First-principles data

Calculations on an N atom (in C6H18HfN3; bonded to 2 C and Hf, and to Hf of the surface) of the adsorbed product of the step O-H* + Hf(NMe2)4 → O-Hf(NMe2)3* + HNMe2 on hydroxylated monoclinic HfO2 (001) facet with 7.6 μ-OH groups per nm² (adsorbed at a surface density of 0.95 × 10¹⁴ per cm²) with r2SCAN+rVV10 (remark: the product may have lower forms) yield a minimum N–C bond length of 1.47 angstrom, a maximum N–C bond length of 1.48 angstrom, a bonded N–Hf distance of 2.18 angstrom, a nitrogen–hafnium bond distance to the surface of 2.44 angstrom and a height above the topmost non-hydrogen atom of the adsorbate-free surface of 1.3 angstrom.
With r2SCAN+rVV10//rev-vdW-DF2, we obtain for a (10-11)-oriented Ti5Si3 surface in No. 193 (outer planes as cut: TiSi/Ti/Si/Ti2 at depths of 0.0/0.3/0.4/1.0 Å) (remark: not checked against measurements) a vacuum work function of 4.1 eV. As measured, Ti5Si3 (P63/mcm) has a work function of 3.71 eV.
With r2SCAN+rVV10, we obtain for the reaction H(g) + SiH3* → SiH2* + H2(g) (abstraction by a radical) at a surface C atom on otherwise H-terminated 4H-SiC(000-1) (a neighbouring C is H-terminated, 0.98 nm² supercell) (remark: not checked against measurements) an adsorption energy prior to reaction (negative values indicate binding) of -0.10 eV, an E_rxn (non-interacting reactants to non-interacting products) of -0.72 eV, an energy of reaction with all products still adsorbed, relative to the isolated reactants of -0.77 eV and an E_des of the gas-phase product of 0.05 eV.
With ωB97M-V//ωB97X-D3(BJ), we obtain for the gas-phase dissociative electron attachment e⁻ + GeMe2F2 → GeMeF2 + CH3⁻ (remark: not checked against measurements) a thermochemical threshold at 0 K of 3.43 eV.
Calculations on a C atom (bonded to 3 H and Ga; one of 3 alike) of intact adsorbed GaMe3 on α-cristobalite SiO2(101) with 4.9 single silanols per nm² (coverage 0.61 per nm²) with PBEsol ΔSCF on r2SCAN+rVV10 geometries (remark: not checked against measurements) yield a C 1s CLS (ref.: C bonded to 3 H and Ga in GaMe3 gas) of -0.79 eV.
With rev-vdW-DF2, we obtain for adsorbed SiClOH on Si-terminated Mo5Si3(110) a net Bader charge of the adsorbate of -0.18 e, a work function change upon adsorption at one adsorbate per 1.01 nm² of -0.05 eV and a highest unscaled harmonic adsorbate frequency ω_max of 3707 cm^-1.
With r²SCAN, we obtain for P substituting for Si at the (211) twin boundary in C11b WSi2 (Si-site substitution at the site of greatest compression, GB area per solute 0.85 nm²) (remark: not checked against measurements) a solute binding energy relative to a substitutional site in bulk WSi2, negative if bound of -0.50 eV.
With r2SCAN+rVV10, we obtain for single Ir atom on unsupported graphene with a six-carbon hole (one ring) functionalized with H, one per rim atom on all 6 rim atoms (as adsorbed) a net Bader charge of Ir of 0.11 e, a Hirshfeld-partitioned spin magnetization on Ir of 0.76 μB, a total spin moment M_tot of 1 μB and a minimum Ir–C separation of 2.06 angstrom.
With r2SCAN+rVV10 with PBEsol's Born charges and ε∞, we obtain for anatase TiO2 with 1 In for Ti and 1 interstitial Li in 8 formula units (lowest arrangement found, stress-free, space group Cm, the ideal anatase cell's axes a ≤ b, single domain at 0 K and fixed strain) (remark: this method missed its lab check; functionals disagree over twofold along one direction; the cell is polar, so this may be a frozen ferroelectric's response) a smallest principal value of the zero-frequency dielectric tensor of 24.0, a middle eigenvalue of the static dielectric tensor of 57.4 and a largest principal component of the total (electronic + ionic) static dielectric tensor of 124.
With r²SCAN, we obtain for a Zn atom (bonded to 4 O; 3.79 Å from the defect) at interstitial H (charge -1; as a hydroxyl; nearest metals Ga at 2.6 Å, Zn at 2.6 Å, Ga at 2.7 Å, Zn at 2.7 Å and In at 3.0 Å) in a-InGaZnO4 (cooling rate 270 K/ps) (remark: not checked against measurements; a learned potential made the glass; it may ionize in a larger cell; metals trap two of the electrons, and in HSE06 such forms are almost never as stable as charge +1; includes a lasting rearrangement of the glass; without the cell's charged background, about 0.2 eV higher per unit of positive charge; with the core hole its sign may differ) a Zn 1s XPS binding energy shift (initial-state approximation) referenced to the mean of all Zn sites in the defect-free film of 0.27 eV and an initial-state Zn 1s core-level shift (CLS) from the same atom's binding energy in the pristine structure of -0.23 eV.
Calculations on gaseous RuH2(dmbd)(CO)2 (dmbd: 2,3-dimethylbutadiene) with ωB97X-D3(BJ) (remark: a species has a lower, rearranged form) yield an electric dipole magnitude of 2.88 D.
Calculations on an O vacancy holding one H in amorphous In-W oxide (In:W = 14:1) (charge +1, with H bonded to W at 1.79 Å, W at 2.09 Å, and 2.25 Å from the nearest O) with r²SCAN (remark: a learned potential made the glass; this method's wavenumbers just missed their lab check) yield a highest harmonic vibrational frequency of H of 1807 cm^-1 and a H Bader charge of -0.45 e.
With ωB97X-D3(BJ), we obtain for the gas-phase insertion reaction of SiF2 with RhCl(PF3)2 giving Rh(SiClF2)(PF3)2 (remark: the bond is only partly broken in the product) a net atomic charge of Rh in the product from Hirshfeld population analysis of -0.03 e and a net atomic charge of Si in the product from Hirshfeld population analysis of 0.36 e.
Calculations on gaseous As2H4 (name: diarsane) with ωB97X-D3(BJ) yield a sum of Hirshfeld atomic charges within each AsH2 group of 0.00 e.
With ωB97X-D3(BJ), we obtain for the TS of the ligand exchange Ta(CH3)3Cl2(g) + AlH3(g) → TaH(CH3)2Cl2(g) + AlH2(CH3)(g) (step 2 of the 2-step singlet mechanism) a d(Al–C) for the bond formed by the reaction of 2.07 angstrom and a Mayer bond index of the Al-C bond that the reaction creates of 0.69.
With rev-vdW-DF2, we obtain for the reaction SiFCH3* → CH3* + SiF* on Si-terminated MnP-type RhSi(011) (axes b < a < c) (remark: not checked against measurements) a reaction energy E_rxn, non-interacting separate adsorbates of 0.12 eV.
Calculations on a Zn atom (bonded to 4 O; 2.13 Å from the defect) at an O vacancy (charge +2; the missing O was bonded to 3 In and 1 Zn; nearest metals In at 2.1 Å, Zn at 2.1 Å, In at 2.3 Å, In at 2.7 Å and In at 3.3 Å) in amorphous In-Ga-Zn-O (In:Ga:Zn = 2:1:2) with HSE06 on r2SCAN geometries (remark: such values missed their lab check; a learned potential made the glass) yield a C_Q (e²qQ/h) of ⁶⁷Zn of -19.9 MHz.
Calculations on a substitutional fluorine impurity at the oxygen site adjacent to an interstitial fluorine atom in c-In2O3 (charge +1, spin 1/2, about C1 symmetry, nucleus: In with 6 O at 2.09 to 2.22 Å, 2.09 Å from the atom with the most spin) with DD-PBE0 on HSE06 geometries (remark: the isotropic part lacks core polarization) yield an isotropic hyperfine coupling constant a_iso for ¹¹⁵In of -286 MHz and an anisotropic ¹¹⁵In hyperfine interaction constant b (A∥ = a + 2b) of 5.95 MHz.
With ωB97M-V//ωB97X-D3(BJ), we obtain for the gas-phase dissociation Si(nPr)F2⁺ → Si(nPr)F⁺ + F (remark: not checked against measurements) an E_diss at 0 K of 6.32 eV.
With HSE06 on r2SCAN geometries, we obtain for an In atom (with a share of the trapped electrons; neighbours O at 2.10, 2.17, 2.31 and 2.37 Å; nearest metal In at 2.78 Å; 2.68 Å from the defect) at interstitial H (charge -1; as a hydroxyl; nearest metals Ga at 2.5 Å, In at 2.7 Å, Ga at 2.8 Å, In at 3.1 Å and Ga at 3.3 Å) in In-Ga-O in the amorphous phase (In:Ga at. ratio 1:1) (remark: such values missed their lab check, which had only other elements; a learned potential made the glass; it may ionize in a larger cell; metals trap two of the electrons, and in HSE06 such forms are almost never as stable as charge +1; includes a lasting rearrangement of the glass; the sign means little, as η is near 1) an indium-115 quadrupolar coupling C_Q of -350 MHz and an electric field gradient asymmetry parameter of 0.89.
With optB88-vdW//rev-vdW-DF2, we obtain for the reaction Mo(PhEt)* → Mo* + PhEt* on Mo(110) (PhEt: ethylbenzene) (remark: this method puts whole depositions too far uphill) a reaction energy E_rxn, non-interacting separate adsorbates of -0.04 eV.
Calculations on the etch step (*Ge)2(*GeCl)SiCl + HCl(g) → (*Ge)2SiCl2 + *GeHCl (HCl breaking the Si-Ge dimer bond) on Si0.5Ge0.5(100)-2×1 with one Cl saturating the dangling bond of each dimer atom (cleavage of the 2.46 Å bond of the Si initially coordinated by Cl at 2.04 Å and Ge at 2.38, 2.39 and 2.46 Å, cell area 1.22 nm²) with transition-state theory on HSE06-D3(BJ)//r2SCAN+rVV10 with a ωB97M-V cluster correction (remark: r2SCAN+rVV10 missed its lab check on barriers; one random arrangement of the alloy) yield a decadic logarithm of the barrier-crossing frequency per vacant site in s⁻¹ from the gas at 1 Torr and 25 °C of -26.2, a decadic logarithm of the barrier-crossing frequency per vacant site in s⁻¹ from the gas at 1 Torr and 250 °C of -13.7, a decadic logarithm of the barrier-crossing frequency per vacant site in s⁻¹ from the gas at 1 Torr and 600 °C of -6.9 and a log10(k/s⁻¹) for barrier crossing from the adsorbed state at 25 °C of -19.4.
Calculations on the cleavage of the Si–N bond of Si(OH)2-NH in cyclic Si(OH)2NH(SiH2NH)3, a cluster model for silicon nitride, by aqueous OH⁻ (3 additional explicit water molecules, 1 M etchant, associative mechanism) with ωB97M-V/C-PCM//B3LYP-D4 (remark: this method missed its lab check; the change with temperature is unreliable; ωB97M-V's Si-N barriers are far below those from measured etch rates) yield a log10 of the per-bond transition state theory rate in s⁻¹ at 80 °C in 1 M etchant of 2.4.
With ωB97M-V/SMD//B3LYP-D4, we obtain for Si–Si scission by aqueous NH4⁺/HF2⁻ in Si(SiH3)F2-SiH3 (Si cluster model) (1 M pre-complexed etchant, +3 explicit H2O, associative route) (remark: this method missed its lab check; rough, as its top isn't a saddle; B3LYP-D4 and ωB97M-V disagree, so the saddle may be misplaced) a gas-phase electronic contribution to the activation free energy at 25 °C of 41.3 kJ/mol, a continuum solvation contribution to ΔG‡ at 25 °C of -21.9 kJ/mol, a zero-point component ΔE_ZPE of the Gibbs activation energy at 25 °C of -3.4 kJ/mol, a thermal correction to ΔH‡ at 25 °C (ZPE not included) of 4.3 kJ/mol and a −TΔS contribution to ΔG‡ at 25 °C of 42.6 kJ/mol.